Computed values

According to PBEsol on HSE06 geometries, interstitial F next to interstitial F in 4H-SiC (space group P63mc) (4H polytype, charge -1, spin 1/2, about Cs symmetry, nucleus: C with 4 Si at 1.85 to 1.89 Å, 2.65 Å from the atom with the most spin, mean of 2 alike) (remark: this charge is never the stable one) has a ¹³C isotropic hyperfine parameter a_iso of 25.5 MHz, an anisotropic ¹³C HFC A_aniso (A∥ = A_iso + 2A_aniso) of 3.96 MHz and a net spin within the atom's Voronoi cell of 0.040 electrons.